{"compound": "CdSnS2", "space_group": "P4mm", "system": "at 1 GPa", "method": "rev-vdW-DF2", "lattice parameter a [Å]": 5.000, "c lattice constant [Å]": 3.744, "mass density [g cm⁻³]": 5.239, "mean NN distance [Å]": 2.642, "minimum distance from Sn to its nearest neighbors [Å]": 2.807, "longest Sn bond length in the first coordination shell [Å]": 2.807}
{"compound": "CdSn3O4", "space_group": "C2/m, No. 12", "system": "+1.2% biaxial strain in the (001) plane", "method": "rev-vdW-DF2", "lattice parameter a [Å]": 4.956, "b [Å]": 4.688, "c lattice constant [Å]": 23.09, "mass density [g cm⁻³]": 6.603, "mean NN distance [Å]": 2.201, "minimum distance from Sn to its nearest neighbors [Å]": 2.156}